AlN (aluminum nitride), lithium–oxygen complex (Li_{Al}–O_{N}), charge 0, spin 1/2, about Cs symmetry, nucleus: N with 3 Al at 1.89 Å and 1 Li at 2.35 Å, with the most spin / HSE06 hybrid DFT / principal ¹⁴N hyperfine value (smallest in size) -13.4 MHz / principal ¹⁴N hyperfine value (middle in size) -13.4 MHz / principal ¹⁴N hyperfine value (largest in size) 89.9 MHz / core-polarization part of the isotropic ¹⁴N hyperfine coupling -34.0 MHz
β-silicon nitride, boron–silicon complex (B_{Si}–Si_{N}), charge +1, spin 1/2, on the N site with 3 Si at a mean 1.73 Å, about C1 symmetry, nucleus: N with 1 B at 1.55 Å and 2 Si at 1.74 to 1.75 Å, 2.54 Å from the atom with the most spin / HSE06 hybrid DFT / principal ¹⁴N hyperfine value (smallest in size) 15.5 MHz / principal ¹⁴N hyperfine value (middle in size) 15.8 MHz / principal ¹⁴N hyperfine value (largest in size) 34.6 MHz / core-polarization part of the isotropic ¹⁴N hyperfine coupling -5.94 MHz
zinc-blende GaP [F-43m], N on P's site next to Si on Ga's site, charge 0, spin 1/2, about Cs symmetry, nucleus: N with 1 Si at 1.83 Å and 3 Ga at 2.12 to 2.14 Å, part of the defect, 1.83 Å from the atom with the most spin / HSE06 hybrid DFT (remark: probably depends on the cell's size) / principal ¹⁴N hyperfine value (smallest in size) 216 MHz / principal ¹⁴N hyperfine value (middle in size) 217 MHz / principal ¹⁴N hyperfine value (largest in size) 218 MHz / core-polarization part of the isotropic ¹⁴N hyperfine coupling 6.33 MHz
GaAs (gallium arsenide), gallium–nitrogen complex (Ga_{As}–N_{As}), charge -1, spin 1/2, about C1 symmetry, nucleus: N with 4 Ga at 2.03 to 2.07 Å, part of the defect, 3.96 Å from the atom with the most spin / HSE06 hybrid DFT / principal ¹⁴N hyperfine value (smallest in size) -0.82 MHz / principal ¹⁴N hyperfine value (middle in size) -1.11 MHz / principal ¹⁴N hyperfine value (largest in size) -1.41 MHz / core-polarization part of the isotropic ¹⁴N hyperfine coupling 0.06 MHz